At the r2SCAN+U level, monoclinic SrCa2VF8 (P2/m) shows an electron DOS mass m_de of 0.37 m₀, an electron effective density of states (Nc) at room temperature of 5.6e+18 cm^-3, an energy difference from the first conduction band to the next with the same spin of 0.70 eV, an energy of the opposite-spin conduction band minimum above the CBM of 0.19 eV, a hole effective mass of 6.8 m₀ and a valence band DOS mass of 7.7 m₀.
At the r2SCAN+rVV10 level, monoclinic Rb2Zn2SnTe4 (C2/m) shows an electron DOS mass m_de of 0.86 m₀, an electron effective density of states (Nc) at room temperature of 2e+19 cm^-3, a spacing of the two lowest CBs of 0.90 eV, a hole effective mass of 0.66 m₀, a valence band DOS mass of 2.7 m₀ and a valence-band effective DOS at room temperature of 1.1e+20 cm^-3.
According to r2SCAN+rVV10, rhombohedral Rb3NbTe3Se (R3m) has a nearest-neighbour Nb–Se distance of 2.37 Å, a nearest-neighbour Nb–Te distance of 2.64 Å and a nearest-neighbour Rb–Se distance of 3.33 Å.
At the r2SCAN+U shifted to the HSE06 gap level, triclinic Li3Ni2(CO3)4 (P1) shows a n_∞ of 1.80, a high-frequency dielectric constant ε_∞ of 3.24, an index of refraction at 589 nm of 1.96, an optical anisotropy Δn in the long-wavelength limit of 0.561, a birefringence value (Δn) at λ = 589 nm of 0.949 and a direct absorption edge (α = 1 μm⁻¹) of 1.65 eV.
According to r2SCAN, Mg2PtZn6 (P-3m1) has a NN Zn–Zn separation of 2.50 Å, a nearest-neighbour Pt–Zn distance of 2.60 Å and a nearest-neighbour Mg–Pt distance of 2.99 Å.
According to r2SCAN, hexagonal NaEuPt2P2 (P63/mmc) has an absolute value of the spin moment μ_S at the Eu site (SOC included) of 6.62 Bohr magnetons and a total spin moment (SOC included) of 6.65 μB per formula unit.
According to r2SCAN, KAc2CuO5 (P4/mbm) has a convex hull distance ΔE_hull of 7 meV per atom, a cohesive energy E_c of 5.40 eV/atom, a density of 7.26 g/cm³ and a formation energy per atom including spin-orbit coupling of -2.508 eV/atom.
At the r2SCAN level, monoclinic AgAlSi2O6 (C2/c) shows a hole effective mass perpendicular to the ab plane of 2.0 m₀, a hole effective mass along the b axis of 4.4 m₀ and a hole effective mass along [100] of 5.1 m₀.
According to r2SCAN, tetragonal SrNi2SnSb (P4/nmm) has an electron occupation of the 3d subshell per nickel atom of 9.0, a DOS-weighted average of E − E_F over occupied Ni 3d states of -1.69 eV, an electron occupation of the 5s subshell per tin atom of 1.5, a DOS-weighted average of E − E_F over occupied Sn 5s states of -7.64 eV, an electron occupation of the 5p subshell per tin atom of 3.1 and a DOS-weighted average of E − E_F over occupied Sn 5p states of -3.04 eV.
At the r2SCAN level, monoclinic Ca2Rh2Tl3 (C2/m) shows an average Bader volume of Ca of 14.7 Å³, an average Bader volume of Rh of 25.1 Å³ and an average Bader volume of Tl of 27.2 Å³.
According to r2SCAN, orthorhombic Li7AuN2 (Cmmm) has an electron occupation of the 5d subshell per gold atom of 9.9, an Au 5d-band center vs. VBM (occupied states) of -3.54 eV, an electron occupation of the 2p subshell per nitrogen atom of 4.9 and a N 2p-band center vs. VBM (occupied states) of -0.90 eV.
At the r2SCAN level, tetragonal Sr2Ir3ZnSn4 (P-4m2) shows a resistivity–mean free path product along the worst axis of 35.3 ×10⁻¹⁶ Ω m².
At the r2SCAN+rVV10 level, monoclinic Ba8PtGa2 (C2/m) shows a theoretical energy gap of 0.00 eV.
At the r2SCAN level, trigonal Sc2Cu6Zn (P-3m1) shows an average Bader volume of Sc of 11.4 Å³, an average Bader volume of Cu of 15.1 Å³ and an average Bader volume of Zn of 15.6 Å³.
At the r2SCAN level, half-Heusler LiMgAs shows a ΔE(VB1–VB2) of 0.00 eV.
At the r2SCAN level, rhombohedral CaSc(BO3)2 (R-3) shows an elastic stiffness C11 of 219 GPa, an elastic stiffness C12 of 86.9 GPa, an elastic stiffness C13 of 77.1 GPa, an elastic stiffness C33 of 122 GPa, an elastic stiffness C44 of 45.3 GPa and an elastic stiffness C14 of 21.2 GPa.